amorphous In-Ga-Zn-O (In:Ga:Zn = 3:2:1), O atom (bonded to 2 In, 1 Ga and 1 Zn; 2.59 Å from the defect) at an O vacancy holding one H (charge -1; as H on metal; the missing O was bonded to 2 In and 1 Zn; nearest metals In at 2.0 Å, Zn at 2.3 Å, In at 2.5 Å, Ga at 2.8 Å and Ga at 3.4 Å)
functional: r2SCAN
remark: not checked against measurements; a learned potential made the glass; it may ionize in a larger cell; metals trap two of the electrons, and in HSE06 such forms are almost never as stable as charge +1; without the cell's charged background, about 0.2 eV higher per unit of positive charge; with the core hole its sign may differ
O 1s BE shift (initial state only) vs. mean O BE of the defect-free film: 0.01 eV
O 1s binding energy shift in the initial-state approximation, relative to the same atom without the defect: 0.39 eV

W(110) (clean surface), reaction Ru(EtCp)2 → Ru(EtCp)* + EtCp* (Ru(EtCp)2 = bis(ethylcyclopentadienyl)ruthenium), 1.13 nm² cell
functional: r2SCAN+rVV10
remark: this method missed its lab check on barriers; a higher saddle may lie on the way; crowded by its periodic images; the adsorbed molecule has a nearly broken bond
Ea from the adsorbed state: 0.95 eV

In in place of one Mo atom 3.0 Å below the Mo(100) surface
functional: rev-vdW-DF2
remark: this method missed its lab check on pure metals
substitution energy of In for Mo (In referenced to gas-phase InH3 minus 3/2 H2, Mo to solid Mo): -1.13 eV
E_seg (vs. equivalent site 4.6 Å deep, negative when this site is preferred): -0.42 eV

Al(CH3CH(CH2)CH3) adsorbed on Al/Sc-terminated Al3Sc(111) precovered with 13.8 Al per nm², 1.16 nm² cell
functional: rev-vdW-DF2
Bader net charge Q_ads: 0.54 e
ΔWF on adsorption: -0.19 eV
largest harmonic frequency of the adsorbed species: 3000 cm^-1